NiTe in I4/m, (100) surface, 9.0 Å film | r2SCAN | surface energy σ: 0.63 J/m^2